compound	case	method	remark	result
Si₂Ge≡Si• centre near the interface of SiO2 on Si0.5Ge0.5(001) pseudomorphically strained to Si	0.8 Å into the Si0.5Ge0.5 from interface 2, total charge 0, reaction: Si-H + NH3 → Si-NH2 + H2	HISS + transition-state theory with a kT/h prefactor	one path at one site in one model; may include a change elsewhere in the stack; not checked against measurements	log10(k_forward [s⁻¹]), ZPE included, at 125 °C 2.5; log10(k_forward [s⁻¹]), ZPE included, at 400 °C 7.0; log10(k_rev/s⁻¹) with zero-point energy correction at 125 °C 0.4; log10(k_rev/s⁻¹) with zero-point energy correction at 400 °C 5.8
a Si dangling bond (backed by three O) near the interface of SiO2 on Si0.75Ge0.25(110) strained to Si	4.3 Å into the amorphous SiO2 from interface 2, total charge 0, reaction: Si-F + H2O → Si-OH + HF	HISS + transition-state theory with a kT/h prefactor	one path at one site in one model; not checked against measurements	log10(k_forward [s⁻¹]), ZPE included, at 125 °C -3.2; log10(k_forward [s⁻¹]), ZPE included, at 400 °C 3.6; log10(k_rev/s⁻¹) with zero-point energy correction at 125 °C 3.4; log10(k_rev/s⁻¹) with zero-point energy correction at 400 °C 7.5
regular O atom near the interface of Al2O3 on As-terminated In0.5Ga0.5As(001)	1.0 Å into the amorphous Al2O3 from interface 1, the upper As-terminated (001) face of In0.5Ga0.5As against Al2O3, total charge +1, reaction: H in a bond of the channel → H on the interface's O	r2SCAN + transition-state theory with a kT/h prefactor	one path at one site in one model; not checked against measurements	log10(k_forward [s⁻¹]), ZPE included, at 125 °C 5.1; log10(k_forward [s⁻¹]), ZPE included, at 400 °C 8.5; log10(k_rev/s⁻¹) with zero-point energy correction at 125 °C 9.8; log10(k_rev/s⁻¹) with zero-point energy correction at 400 °C 11.3
Si DB with Si_2O backbonding near the HfSiO4/Si(001) interface	0.7 Å into the Si from interface 1, the upper (001) face of Si against HfSiO4, total charge +1, reaction: Si-H + H on an anion → bare Si + H2	HSE06 + transition-state theory with a kT/h prefactor	one path at one site in one model; the reactants have a lower arrangement; this method missed its lab check	log10(k_forward [s⁻¹]), ZPE included, at 125 °C 6.1; log10(k_forward [s⁻¹]), ZPE included, at 400 °C 9.1
near-interface Si dangling bond backed by three C, SiO2 on 4H-SiC(11-20)	0.8 Å into the 4H-SiC from interface 1, total charge 0, reaction: Si-H + H2O → Si-OH + H2	HSE06 + transition-state theory with a kT/h prefactor	one path at one site in one model; more than one step, with one saddle converged; the reactants have a lower arrangement; not checked against measurements	log10(k_forward [s⁻¹]), ZPE included, at 125 °C -5.2; log10(k_forward [s⁻¹]), ZPE included, at 400 °C 2.5
•Ga≡N3 defect near the interface of SiO2 on polar-face Al0.25Ga0.75N	0.6 Å into the Al0.25Ga0.75N from interface 1, the metal face, (0001), of Al0.25Ga0.75N against SiO2, total charge 0, reaction: among the atoms of Ga-H + H2O, a step that breaks Ga-H and O-H and forms Ga-O and H-H	HISS + transition-state theory with a kT/h prefactor	one path at one site in one model; a more direct path may be much lower; not checked against measurements	log10(k_forward [s⁻¹]), ZPE included, at 125 °C -2.6; log10(k_forward [s⁻¹]), ZPE included, at 400 °C 4.0
SiO2 on Si(001) (model 3)	Si dangling bond (backed by three Si, a centre of the Pb family) near the interface, 0.9 Å into the Si from interface 1, total charge 0, reaction: Si-H + HF → Si-F + H2	HSE06 + transition-state theory with a kT/h prefactor	one path at one site in one model; not checked against measurements	log10(k_forward [s⁻¹]), ZPE included, at 125 °C -6.1; log10(k_forward [s⁻¹]), ZPE included, at 400 °C 1.9
a regular O atom near the interface of HfO2 on Si(001)	1.2 Å into the amorphous HfO2 from interface 2, the lower (001) face of Si against HfO2, total charge +1, reaction: H in a bond of the channel → H on the interface's O	HSE06 + transition-state theory with a kT/h prefactor	one path at one site in one model; the reactants have a lower arrangement; not checked against measurements	log10(k_forward [s⁻¹]), ZPE included, at 125 °C -0.3; log10(k_forward [s⁻¹]), ZPE included, at 400 °C 5.3